[RPBE on r2SCAN geometries] TiB2 (P6/mmm, no. 191), scandium diffusion via vacancies, on Ti's site, paired with a vacancy of Ti (remark: not checked against measurements; activation energies built on it missed their lab check): E_m in the (001) plane = 5.75 eV, upper limit on the migration energy for diffusion in all three dimensions = 8.98 eV, E_saddle,max (solute hops) − E_min (solute–vacancy pair) = 5.00 eV
[RPBE] diffusion of the substitutional Si–Ru-vacancy pair along the Σ3 (112)[1-10] STGB of CsCl-type RuAl (remark: not checked against measurements; the defect's lowest form includes an antisite, and might come apart; a path might leave an antisite behind): ΔE_m ([1-10]) = 2.17 eV, ΔE_m ([11-1]) = 2.63 eV
[GGA-PBEsol] diffusion of the pair of substitutional W and a vacancy on Si sites along the (011) twin boundary in MnP-type NiSi (remark: not checked against measurements; a path might leave an antisite behind): ΔE_m ([100]) = 1.87 eV, ΔE_m ([01-1]) = 1.87 eV, migration barrier along the easiest direction, referenced to bulk = 0.50 eV, migration barrier in the easiest direction minus the bulk's, plus the segregation energy = -0.24 eV
[RPBE on r2SCAN geometries] Ti (P63/mmc, no. 194), iron diffusion via vacancies, on Ti's site, paired with a vacancy of Ti (remark: not checked against measurements; a lower path may be missing): E_m in the (001) plane = 0.63 eV, E_saddle,max (solute hops) − E_min (solute–vacancy pair) = 0.63 eV